Relaxed structures from a DFT study of B on Ga's site at the Sb core of the 90° Shockley partial in GaSb (F-43m)

They can include metastable forms and reference structures, such as a clean host or a free molecule. Learned potentials proposed many of the starting structures, and made any amorphous part.

The defect in the dipole's cell (BGa287Sb288, charge -3, net moment 1 μB), relaxed in r2SCAN:
576
Lattice="21.2393 -21.3152 0.0118 23.7565 21.3152 -0.032 0 0 17.3492" pbc="T T T"
Sb 22.118 -18.209 0.029
Ga 24.59 -17.309 0.023
Sb 16.966 -14.65 0.018
Sb 24.486 -14.651 0.016
Ga 19.474 -13.756 0.021
Ga 26.949 -13.714 0.007
Sb 11.876 -11.119 0.022
Sb 19.444 -11.091 0.015
Sb 26.915 -11.074 0.003
Ga 21.954 -10.203 0.01
Sb 21.992 -7.544 0.01
Ga 9.303 -6.625 0.021
Ga 16.981 -6.648 0.007
Ga 24.5 -6.648 0
Sb 39.186 -4.068 -0.01
Sb 9.213 -3.958 0.026
Sb 17.108 -3.985 0.002
Ga 34.339 -3.262 0.027
Ga 4.148 -3.107 0.027
Ga 19.663 -3.11 0.006
Sb 20.008 -0.461 0.008
Sb 41.365 -0.466 0.01
Ga 38.848 0.385 0.013
Ga 22.524 0.454 -0.005
Sb 38.336 3.034 0.01
Sb 8.268 3.112 -0.008
Sb 22.854 3.103 0.003
Sb 15.514 3.242 0.003
Ga 33.048 3.844 0.001
Ga 25.387 3.996 0
Ga 40.823 4 0.002
Ga 17.995 4.059 0.004
Sb 33.088 6.557 -0.005
Sb 18.065 6.692 0.001
Sb 25.503 6.657 0
Ga 28.033 7.527 0.003
Ga 35.617 7.49 -0.008
Ga 20.55 7.571 -0.003
Sb 20.57 10.218 -0.002
Sb 28.065 10.196 0
Ga 15.609 11.064 0.004
Ga 23.061 11.107 -0.006
Ga 30.582 11.087 0.006
Sb 15.578 13.694 0.024
Sb 23.021 13.761 -0.007
Sb 30.555 13.76 -0.004
Ga 18.042 14.609 -0.014
Ga 25.515 14.65 -0.007
Sb 25.41 17.307 -0.009
Ga 20.39 18.188 -0.004
Sb 3.8 -0.448 0.12
Ga 1.266 0.45 0.066
Ga 8.602 0.432 0.087
Ga 14.943 0.683 0.348
Sb 34.865 -0.704 0.404
Ga 12.657 0.67 1.349
Sb 13.229 -3.862 2.009
Sb 37.458 -0.571 2.045
Sb 11.875 3.162 2.03
Sb 30.624 -11.086 2.143
Ga 33.113 -10.234 2.14
Sb 33.091 -7.605 2.126
Ga 13.173 -6.553 2.1
Ga 37.945 -3.168 2.14
Ga 30.792 -3.129 2.089
Ga 15.86 -3.043 2.149
Sb 31.005 -0.474 2.102
Ga 26.23 0.455 2.15
Ga 29.227 3.908 2.137
Ga 7.028 4.06 2.13
Ga 14.285 4.159 2.137
Ga 9.415 7.604 2.099
Sb 18.38 -18.204 2.193
Ga 20.865 -17.301 2.196
Sb 20.748 -14.645 2.186
Sb 28.189 -14.615 2.158
Ga 15.646 -13.81 2.187
Ga 23.239 -13.756 2.181
Sb 15.648 -11.116 2.177
Sb 23.199 -11.1 2.177
Ga 10.621 -10.175 2.192
Ga 18.172 -10.212 2.186
Ga 25.688 -10.196 2.176
Sb 10.634 -7.473 2.183
Sb 18.214 -7.537 2.192
Sb 25.716 -7.547 2.172
Ga 35.577 -6.782 2.219
Ga 20.744 -6.658 2.181
Ga 28.21 -6.66 2.158
Sb 35.508 -4.164 2.224
Sb 5.456 -3.971 2.205
Sb 20.887 -3.996 2.182
Sb 28.3 -4.01 2.161
Ga 23.427 -3.099 2.155
Ga 7.964 -3.022 2.241
Sb 16.407 -0.425 2.249
Sb 23.693 -0.444 2.186
Ga 18.9 0.445 2.208
Ga 42.538 0.458 2.173
Sb 34.276 2.966 2.218
Sb 4.595 3.102 2.182
Sb 19.148 3.101 2.174
Sb 26.632 3.095 2.164
Ga 36.929 3.823 2.169
Ga 21.646 4.001 2.176
Sb 36.878 6.544 2.159
Sb 29.301 6.599 2.156
Sb 21.761 6.659 2.169
Sb 14.348 6.77 2.167
Ga 31.843 7.479 2.178
Ga 16.846 7.571 2.169
Ga 24.265 7.556 2.168
Sb 16.851 10.201 2.171
Sb 24.303 10.217 2.167
Sb 31.868 10.182 2.168
Ga 19.327 11.1 2.167
Ga 26.812 11.106 2.166
Sb 19.283 13.745 2.163
Sb 26.787 13.771 2.166
Ga 21.76 14.638 2.162
Ga 29.295 14.678 2.169
Sb 21.649 17.287 2.158
Ga 24.119 18.189 2.159
Sb 23.8 20.85 2.177
Ga 5.097 0.458 2.272
Sb 7.687 -0.356 2.429
Ga 33.512 0.382 2.382
Sb 12.669 -0.376 3.88
Ga 12.083 -2.974 4.234
Ga 38.758 0.418 4.211
Ga 10.671 4.118 4.229
Ga 26.954 -13.762 4.342
Sb 19.445 -11.102 4.349
Sb 26.905 -11.116 4.34
Ga 14.391 -10.166 4.334
Ga 21.952 -10.215 4.346
Ga 29.386 -10.238 4.32
Sb 21.99 -7.556 4.345
Sb 29.381 -7.608 4.327
Sb 14.411 -7.469 4.309
Ga 31.876 -6.81 4.316
Ga 24.492 -6.655 4.34
Sb 31.865 -4.2 4.274
Sb 24.613 -4.001 4.339
Sb 39.172 -4.041 4.325
Ga 27.116 -3.103 4.332
Sb 27.388 -0.454 4.337
Sb 41.312 -0.464 4.309
Ga 29.906 0.394 4.316
Sb 15.432 3.112 4.284
Sb 22.866 3.101 4.341
Sb 38.323 3.067 4.331
Sb 8.205 3.232 4.333
Ga 17.924 3.984 4.337
Ga 25.399 4.001 4.332
Ga 40.829 3.991 4.322
Sb 18.036 6.637 4.334
Sb 10.654 6.747 4.252
Sb 25.516 6.666 4.332
Ga 20.524 7.539 4.337
Ga 28.049 7.538 4.319
Ga 35.626 7.493 4.331
Ga 13.123 7.63 4.329
Sb 20.554 10.194 4.334
Sb 28.092 10.217 4.325
Sb 13.107 10.254 4.323
Ga 15.613 11.055 4.342
Ga 23.045 11.093 4.336
Ga 30.614 11.134 4.327
Sb 23.006 13.749 4.334
Sb 30.621 13.825 4.328
Ga 18.039 14.631 4.331
Ga 25.499 14.635 4.333
Sb 25.381 17.293 4.334
Ga 20.387 18.195 4.317
Sb 22.121 -18.208 4.366
Ga 24.595 -17.307 4.363
Sb 16.968 -14.66 4.351
Sb 24.478 -14.656 4.352
Ga 19.475 -13.765 4.353
Sb 11.88 -11.117 4.355
Ga 16.958 -6.609 4.359
Ga 9.389 -6.505 4.362
Sb 17.054 -3.936 4.367
Sb 9.416 -3.792 4.367
Ga 34.302 -3.301 4.418
Ga 4.11 -3.119 4.362
Ga 19.633 -3.089 4.35
Sb 3.761 -0.458 4.369
Sb 19.967 -0.44 4.438
Ga 15.153 0.437 4.4
Ga 1.246 0.451 4.361
Ga 22.509 0.451 4.383
Sb 30.437 3.031 4.355
Ga 33.062 3.863 4.403
Sb 33.091 6.569 4.375
Sb 15.59 13.678 4.355
Ga 8.799 0.667 4.701
Sb 33.865 -0.7 4.81
Ga 11.079 0.66 5.705
Sb 31.268 -0.645 6.32
Sb 37.728 -0.477 6.447
Sb 11.819 3.152 6.378
Ga 9.425 7.587 6.442
Sb 18.352 -18.213 6.535
Ga 20.846 -17.316 6.534
Sb 20.735 -14.655 6.528
Sb 28.186 -14.608 6.527
Ga 15.697 -13.755 6.518
Ga 23.23 -13.768 6.524
Sb 15.672 -11.079 6.501
Sb 23.188 -11.11 6.519
Sb 30.629 -11.093 6.486
Ga 10.625 -10.176 6.524
Ga 18.192 -10.2 6.516
Ga 25.678 -10.211 6.507
Ga 33.113 -10.224 6.513
Sb 25.702 -7.562 6.511
Sb 33.099 -7.602 6.515
Sb 10.636 -7.477 6.527
Sb 18.231 -7.536 6.511
Ga 35.593 -6.787 6.532
Ga 20.756 -6.659 6.514
Ga 28.196 -6.692 6.501
Ga 13.171 -6.556 6.5
Sb 5.43 -4.008 6.517
Sb 20.883 -4.001 6.511
Sb 28.27 -4.049 6.502
Sb 13.223 -3.863 6.49
Ga 30.76 -3.227 6.467
Ga 7.924 -3.052 6.514
Ga 23.41 -3.1 6.513
Ga 37.942 -3.14 6.494
Sb 23.74 -0.452 6.529
Ga 42.508 0.445 6.498
Ga 26.251 0.466 6.517
Sb 4.593 3.114 6.522
Sb 19.125 3.091 6.513
Sb 26.622 3.111 6.509
Ga 14.3 4.031 6.467
Ga 21.639 3.985 6.508
Ga 29.183 3.984 6.497
Ga 37.035 3.97 6.519
Ga 7.038 4.072 6.529
Sb 21.758 6.648 6.505
Sb 36.946 6.644 6.502
Sb 14.32 6.684 6.486
Sb 29.285 6.652 6.504
Ga 16.816 7.53 6.498
Ga 24.265 7.542 6.503
Ga 31.824 7.533 6.513
Sb 16.838 10.167 6.504
Sb 24.301 10.203 6.501
Sb 31.86 10.217 6.504
Ga 19.315 11.084 6.499
Ga 26.813 11.078 6.5
Sb 19.279 13.732 6.495
Sb 26.778 13.744 6.497
Ga 21.752 14.648 6.5
Ga 29.281 14.647 6.492
Sb 21.632 17.302 6.5
Ga 24.111 18.202 6.502
Sb 23.821 20.867 6.514
Sb 35.547 -4.167 6.558
Ga 15.821 -3.005 6.565
Sb 7.344 -0.433 6.62
Ga 18.668 0.45 6.6
Ga 4.864 0.451 6.572
Sb 34.514 3.039 6.562
Ga 35.248 0.452 6.71
Sb 16.065 -0.342 6.75
Sb 11.074 -0.409 8.211
Sb 14.448 -7.518 8.647
Ga 11.713 -3.004 8.558
Sb 27.526 -0.453 8.628
Ga 30.116 0.418 8.577
Sb 30.475 3.067 8.64
Ga 10.683 4.099 8.565
Sb 10.644 6.726 8.611
Sb 22.118 -18.21 8.705
Ga 24.59 -17.309 8.699
Sb 16.964 -14.652 8.696
Sb 24.485 -14.652 8.692
Ga 19.472 -13.758 8.698
Ga 26.949 -13.715 8.683
Sb 11.882 -11.105 8.699
Sb 19.442 -11.092 8.693
Sb 26.915 -11.076 8.679
Ga 14.405 -10.198 8.675
Ga 21.951 -10.206 8.689
Ga 29.403 -10.201 8.655
Sb 29.418 -7.563 8.671
Sb 21.988 -7.546 8.69
Ga 24.497 -6.652 8.686
Ga 31.907 -6.697 8.69
Ga 9.304 -6.625 8.697
Ga 16.987 -6.645 8.685
Sb 31.926 -4.064 8.712
Sb 39.159 -4.059 8.671
Sb 9.214 -3.958 8.7
Sb 17.117 -3.983 8.682
Sb 24.622 -3.993 8.687
Ga 4.146 -3.108 8.701
Ga 19.675 -3.108 8.695
Ga 27.135 -3.093 8.676
Sb 20.016 -0.46 8.69
Sb 41.335 -0.464 8.686
Ga 1.263 0.449 8.739
Ga 22.537 0.449 8.687
Ga 38.795 0.377 8.701
Sb 38.328 3.038 8.686
Sb 8.267 3.113 8.667
Sb 22.861 3.1 8.682
Sb 15.513 3.245 8.675
Ga 33.078 3.902 8.682
Ga 25.393 3.997 8.683
Ga 40.821 3.996 8.681
Ga 17.994 4.061 8.677
Sb 33.097 6.598 8.665
Sb 18.063 6.694 8.673
Sb 25.505 6.657 8.678
Ga 28.038 7.517 8.69
Ga 35.63 7.509 8.671
Ga 13.121 7.594 8.655
Ga 20.548 7.574 8.671
Sb 13.106 10.226 8.669
Sb 20.568 10.221 8.67
Sb 28.069 10.189 8.679
Ga 15.609 11.04 8.671
Ga 23.059 11.11 8.668
Ga 30.583 11.088 8.68
Sb 15.584 13.664 8.683
Sb 23.018 13.764 8.667
Sb 30.556 13.76 8.671
Ga 18.036 14.616 8.66
Ga 25.514 14.649 8.667
Sb 25.407 17.306 8.663
Ga 20.372 18.192 8.674
Ga 34.421 -3.273 8.761
Sb 3.797 -0.449 8.794
Ga 8.602 0.432 8.762
Ga 14.94 0.685 9.023
Sb 34.872 -0.685 9.052
Ga 12.655 0.671 10.023
Sb 13.229 -3.861 10.684
Sb 11.875 3.163 10.704
Sb 28.187 -14.614 10.836
Sb 30.619 -11.085 10.823
Ga 28.221 -6.652 10.844
Ga 13.173 -6.552 10.776
Sb 28.321 -4.001 10.848
Ga 15.859 -3.043 10.824
Sb 37.459 -0.624 10.787
Ga 26.309 0.445 10.83
Ga 42.527 0.457 10.845
Sb 19.147 3.104 10.848
Sb 26.648 3.093 10.842
Ga 36.926 3.828 10.847
Ga 21.646 4.003 10.849
Ga 7.028 4.061 10.806
Ga 14.284 4.16 10.809
Sb 36.881 6.548 10.837
Sb 21.761 6.661 10.841
Sb 14.348 6.77 10.84
Ga 9.413 7.604 10.776
Ga 16.846 7.571 10.844
Ga 24.265 7.557 10.844
Sb 16.851 10.2 10.847
Sb 24.303 10.218 10.841
Sb 31.868 10.188 10.844
Ga 19.325 11.103 10.839
Ga 26.813 11.105 10.841
Sb 19.279 13.749 10.838
Sb 26.787 13.771 10.84
Ga 21.757 14.641 10.836
Ga 29.295 14.676 10.844
Sb 21.644 17.29 10.83
Ga 24.114 18.19 10.829
Sb 23.792 20.851 10.847
Sb 18.377 -18.204 10.871
Ga 20.863 -17.3 10.872
Sb 20.748 -14.644 10.863
Ga 15.648 -13.807 10.865
Ga 23.24 -13.753 10.858
Sb 15.651 -11.113 10.854
Sb 23.203 -11.097 10.854
Ga 10.623 -10.173 10.871
Ga 18.174 -10.209 10.864
Ga 25.692 -10.191 10.853
Ga 33.101 -10.225 10.855
Sb 33.078 -7.594 10.878
Sb 10.635 -7.472 10.86
Sb 18.218 -7.534 10.871
Sb 25.725 -7.541 10.853
Ga 35.586 -6.851 10.877
Ga 20.749 -6.654 10.864
Sb 35.507 -4.255 10.94
Sb 5.456 -3.972 10.878
Sb 20.898 -3.992 10.878
Ga 37.921 -3.232 10.864
Ga 23.442 -3.095 10.878
Ga 30.821 -3.133 10.937
Ga 7.963 -3.022 10.914
Sb 31.064 -0.482 10.858
Sb 16.406 -0.425 10.921
Sb 23.745 -0.444 10.86
Ga 18.898 0.448 10.883
Ga 5.096 0.458 10.946
Sb 34.27 3.001 10.886
Sb 4.595 3.102 10.857
Ga 29.241 3.899 10.874
Sb 29.309 6.594 10.851
Ga 31.845 7.489 10.86
Ga 33.527 0.423 10.987
Sb 7.686 -0.356 11.103
Sb 12.667 -0.377 12.553
Ga 12.08 -2.974 12.907
Sb 34.886 -0.694 12.901
Ga 38.749 0.381 12.935
Ga 10.671 4.117 12.904
Sb 10.655 6.745 12.927
Sb 22.124 -18.204 13.04
Ga 24.598 -17.301 13.038
Sb 16.967 -14.664 13.028
Sb 24.484 -14.647 13.027
Ga 19.474 -13.764 13.03
Ga 26.961 -13.746 13.019
Sb 11.881 -11.121 13.032
Sb 19.45 -11.1 13.026
Sb 26.92 -11.096 13.017
Ga 14.39 -10.167 13.011
Ga 21.959 -10.209 13.024
Ga 29.401 -10.208 12.998
Sb 29.411 -7.572 13.014
Sb 14.41 -7.47 12.984
Sb 22.004 -7.549 13.024
Ga 16.957 -6.609 13.034
Ga 24.51 -6.642 13.025
Ga 9.388 -6.505 13.037
Sb 24.685 -3.992 13.044
Sb 39.192 -4.046 13.033
Sb 17.05 -3.935 13.044
Sb 9.414 -3.793 13.041
Ga 4.111 -3.119 13.034
Ga 19.628 -3.087 13.031
Sb 3.76 -0.457 13.042
Sb 41.318 -0.458 12.992
Sb 27.469 -0.449 13.023
Ga 1.245 0.453 13.03
Ga 22.521 0.453 13.045
Sb 38.313 3.041 13.006
Sb 15.432 3.109 12.955
Sb 22.868 3.104 13.013
Sb 8.206 3.231 13.008
Ga 17.922 3.987 13.011
Ga 25.403 3.996 13.009
Ga 40.813 3.985 12.998
Sb 18.035 6.641 13.011
Sb 33.09 6.572 13.05
Sb 25.518 6.663 13.005
Ga 20.523 7.541 13.009
Ga 28.049 7.54 13.003
Ga 35.626 7.488 13.013
Ga 13.126 7.617 13.007
Sb 13.117 10.238 13.008
Sb 20.554 10.194 13.005
Sb 28.091 10.219 13.003
Ga 15.62 11.052 13.025
Ga 23.045 11.094 13.009
Ga 30.614 11.132 13.006
Sb 15.595 13.672 13.041
Sb 23.006 13.75 13.007
Sb 30.621 13.824 13.004
Ga 18.044 14.627 13.014
Ga 25.498 14.638 13.005
Sb 25.382 17.294 13.003
Ga 20.401 18.204 12.996
Ga 31.878 -6.662 13.055
Ga 34.326 -3.246 13.096
Ga 27.214 -3.091 13.06
Sb 19.975 -0.438 13.105
Ga 15.151 0.435 13.072
Sb 30.463 2.968 13.075
Ga 33.051 3.869 13.088
Ga 30.043 0.284 13.187
Sb 31.811 -4.013 13.256
Ga 8.798 0.665 13.376
Ga 11.078 0.659 14.379
Sb 11.82 3.15 15.052
Ga 14.303 4.019 15.141
Ga 9.427 7.589 15.116
Sb 18.356 -18.209 15.207
Ga 20.849 -17.308 15.207
Sb 20.744 -14.646 15.202
Sb 28.188 -14.606 15.201
Ga 15.684 -13.767 15.192
Ga 23.24 -13.75 15.198
Sb 15.668 -11.089 15.175
Sb 23.211 -11.088 15.193
Sb 30.632 -11.091 15.159
Ga 10.622 -10.181 15.2
Ga 18.188 -10.204 15.19
Ga 25.704 -10.171 15.181
Ga 33.117 -10.226 15.184
Sb 33.107 -7.604 15.188
Sb 10.633 -7.48 15.202
Sb 18.229 -7.538 15.184
Sb 25.755 -7.513 15.187
Ga 35.593 -6.767 15.211
Ga 20.755 -6.658 15.186
Ga 13.168 -6.558 15.174
Ga 28.256 -6.592 15.178
Sb 35.572 -4.148 15.227
Sb 5.429 -4.007 15.191
Sb 20.889 -4.001 15.182
Sb 13.217 -3.864 15.163
Sb 28.563 -3.938 15.188
B 30.773 -3.17 15.186
Ga 7.923 -3.052 15.189
Ga 23.42 -3.101 15.182
Ga 37.966 -3.112 15.191
Ga 15.812 -3.004 15.237
Sb 31.358 -0.907 15.173
Sb 23.738 -0.451 15.192
Sb 37.669 -0.465 15.181
Ga 42.524 0.45 15.173
Ga 4.864 0.452 15.245
Ga 26.25 0.457 15.174
Sb 34.478 2.999 15.223
Sb 4.594 3.115 15.196
Sb 19.122 3.092 15.185
Sb 26.624 3.104 15.182
Ga 37.007 3.927 15.192
Ga 21.636 3.987 15.178
Ga 29.192 3.971 15.181
Ga 7.039 4.073 15.203
Sb 29.286 6.642 15.18
Sb 36.936 6.613 15.18
Sb 14.327 6.669 15.158
Sb 21.756 6.65 15.177
Ga 16.817 7.534 15.179
Ga 24.264 7.541 15.174
Ga 31.824 7.521 15.194
Sb 16.841 10.172 15.19
Sb 24.3 10.202 15.174
Sb 31.86 10.209 15.182
Ga 19.321 11.078 15.175
Ga 26.81 11.085 15.173
Sb 19.285 13.724 15.173
Sb 26.776 13.749 15.17
Ga 21.756 14.646 15.176
Ga 29.28 14.647 15.167
Sb 21.647 17.3 15.172
Ga 24.12 18.202 15.176
Sb 23.829 20.868 15.188
Sb 7.343 -0.434 15.294
Ga 35.01 0.352 15.306
Ga 18.668 0.451 15.266
Sb 16.064 -0.342 15.421
Sb 11.074 -0.409 16.886
Sb 31.812 -3.998 17.13
Ga 30.015 0.286 17.126
Ga 11.711 -3.004 17.234
Ga 10.684 4.098 17.239
Ga 14.398 -10.206 17.348
Ga 29.404 -10.205 17.327
Sb 29.415 -7.569 17.339
Sb 14.443 -7.524 17.32
Ga 31.879 -6.65 17.314
Sb 24.664 -3.996 17.332
Ga 27.191 -3.092 17.303
Sb 27.441 -0.449 17.334
Sb 30.452 2.966 17.293
Sb 10.646 6.725 17.284
Ga 13.129 7.578 17.322
Sb 13.12 10.206 17.325
